formula; functional; remark; result
orthorhombic ZnSiN2(010)/orthorhombic Ta3N5(110) junction; r2SCAN+rVV10; -; "work of separation 1.91 J m⁻²; shortest nearest-neighbour distance across the interface 1.73 Å; interface dipole potential 0.311 eV"
cubic GaAs(110)/cubic BaSnO3(110) junction; r2SCAN+rVV10; -; "work of separation 1.42 J m⁻²; shortest nearest-neighbour distance across the interface 1.93 Å; interface dipole potential 0.837 eV"
cubic Laves phase HfMo2(111)/hexagonal Mg(0001) junction; r2SCAN+rVV10; -; "work of separation 3.39 J m⁻²; shortest nearest-neighbour distance across the interface 2.91 Å; junction contact potential 0.795 eV"
tetragonal Ba2CaWO6(101)/cubic HfO2(111) junction; r2SCAN+rVV10; -; "work of separation 1.14 J m⁻²; shortest nearest-neighbour distance across the interface 1.92 Å; interface dipole potential -2.12 eV"
AgMg(110)/Ti2N(110) interface; r2SCAN+rVV10; -; "work of separation 2.31 J m⁻²; work of adhesion (capped at twice the metal surface energy) 2.18 J m⁻²; contact angle θ 0 deg; interfacial spacing d 1.69 Å"
Im-3m Li(110) on C2/m NiPS3(001); r2SCAN+rVV10; this method failed a lab check: work of separation; work of separation 0.999 J m⁻²
tetragonal Sn(100)/CsCl-type ThTe(110) junction; r2SCAN+rVV10; -; "work of separation 1.57 J m⁻²; shortest nearest-neighbour distance across the interface 3.17 Å; junction contact potential 1.49 eV"
bilayer SrBi2O4; r2SCAN+rVV10; -; "work of separation 0.353 J m⁻²; tangential interface stiffness (Kt) 18.7 GPa/nm; interlayer gap d_gap (nucleus to nucleus) 2.88 Å"
rhombohedral Ni3Se2(10-11)/tetragonal LaOCl(001) junction; r2SCAN+rVV10; this method failed a lab check: work of separation; work of separation 0.683 J m⁻²
stannite Cu2CdSnTe4(101)/chalcopyrite CuBS2(110) junction; r2SCAN+rVV10; -; "work of separation 0.349 J m⁻²; shortest nearest-neighbour distance across the interface 2.36 Å; interface dipole potential -0.0706 eV"
tetragonal MgAs4(100)/orthorhombic P(010) junction; r2SCAN+rVV10; -; "work of separation 0.270 J m⁻²; shortest nearest-neighbour distance across the interface 2.76 Å; interface dipole potential 0.199 eV"
tetragonal InGaP2(112) [zincblende (110)]/cubic Cu3NbSe4(110) junction; r2SCAN+rVV10; -; "work of separation 0.888 J m⁻²; shortest nearest-neighbour distance across the interface 2.19 Å; interface dipole potential 0.208 eV"
rhombohedral RbNdO2(10-14)/cubic LaAlO3(110) junction, coincidence cell 2; r2SCAN+rVV10; -; "work of separation 0.922 J m⁻²; shortest nearest-neighbour distance across the interface 2.34 Å; interface dipole potential -2.36 eV"
hexagonal Nb2GaC(0001)/antiperovskite Ti3AlC(100) junction; r2SCAN+rVV10; -; "work of separation 4.21 J m⁻²; shortest nearest-neighbour distance across the interface 2.27 Å; junction contact potential 0.303 eV"
monoclinic TiO(20-1)/C49 ZrSi2(021) junction; r2SCAN+rVV10; -; "work of separation 2.14 J m⁻²; shortest nearest-neighbour distance across the interface 2.44 Å; junction contact potential -1.97 eV"
hexagonal PrBr3(11-20)/rhombohedral TlSbTe2(10-14) junction, coincidence cell 4; r2SCAN+rVV10; -; "work of separation 0.192 J m⁻²; shortest nearest-neighbour distance across the interface 3.51 Å; interface dipole potential -0.0791 eV"
hexagonal MoC(10-11)/α-Li3N(10-10) junction; r2SCAN+rVV10; this method failed a lab check: work of separation; work of separation 2.00 J m⁻²
hexagonal MnAs(10-10)/cubic YSe(100) junction; r2SCAN+rVV10; -; "work of separation 1.31 J m⁻²; shortest nearest-neighbour distance across the interface 2.81 Å; junction contact potential 2.18 eV"
trigonal SrGeTeO6(0001)/rhombohedral LiCoO2(0001) junction; r2SCAN+rVV10; -; "work of separation 2.04 J m⁻²; shortest nearest-neighbour distance across the interface 2.05 Å; interface dipole potential -1.89 eV"
Fm-3m NdSe(100) on Pmn21 Ag3PS4(100); r2SCAN+rVV10; this method failed a lab check: work of separation; work of separation 1.39 J m⁻²
orthorhombic AgCuS(010)/tetragonal SrTiN2(001) junction; r2SCAN+rVV10; -; "work of separation 0.482 J m⁻²; shortest nearest-neighbour distance across the interface 3.14 Å; interface dipole potential 1.92 eV"
rhombohedral MgAl2Se4(0001)/cubic RuSi(100) junction; r2SCAN+rVV10; -; "work of separation 0.655 J m⁻²; shortest nearest-neighbour distance across the interface 2.52 Å; interface dipole potential -0.599 eV"
P63mc Ru7B3(0001) on P63/m Si3N4(0001); r2SCAN+rVV10; this method failed a lab check: work of separation; work of separation 3.99 J m⁻²
I-42d ZnGeAs2(110) on Pm-3m BaSnO3(110); r2SCAN+rVV10; -; "work of separation 1.34 J m⁻²; shortest nearest-neighbour distance across the interface 1.86 Å; interface dipole potential 0.813 eV"